DFT (r2SCAN) predicts that hexagonal Sb1 Sc2 Se1 in P6₃/mmc has a net moment of 0.0 μB per atom.
r2SCAN+rVV10 predicts that monoclinic Nb2 O7 Sn2 in Cc has a volume of 14 Å³ per atom.
r2SCAN+D4 gives tetragonal CdF₂·2H₂O in I4̄m2 an energy of formation of -1.5 eV per atom.
DFT (r2SCAN) gives the (001) surface of Zn5Ga16Sn3Sb24 in P2 a surface energy of 0.6 J/m².
DFT (r2SCAN) gives tetragonal Si2 Ti2 V1 in P4/mbm a bulk modulus of 152 GPa.
r2SCAN+rVV10 predicts that monoclinic Cs1 Sc1 Te4 in C2/m has a volume of 37 Å³ per atom.
hybrid DFT (HSE06) gives Ca2Si3O8 in P21/c a volume of 17 Å³ per atom.
DFT (r2SCAN) predicts that hexagonal Ru2 Si1 in P6̄2m (remark: the magnetic order is undecided) has a largest atomic moment of 0.13 μB, a magnetisation of 0.04 T, a size of the spin polarisation at Fermi level of 19 % and a lead of parallel spins over the best other order of 1 meV per magnetic atom.
r2SCAN+rVV10 predicts that hexagonal C1 Nb2 Se2 in P6₃mc has a volume of 17 Å³ per atom.
DFT (r2SCAN) gives the (110) surface of MgAl2SnN4 in Pc (remark: may be polar) a surface energy of 2.1 J/m².
DFT (r2SCAN) predicts that monoclinic O9 Os2 Rb2 in C2/m has a net moment of 0.0 μB per atom.
the study of doping limits (r2SCAN, against HSE06's band edges) gives orthorhombic As2 B3 P1 in Cmc2₁ a p-type doping limit above the valence-band top of -1.22 eV and a n-type doping limit below the conduction-band bottom of -0.06 eV.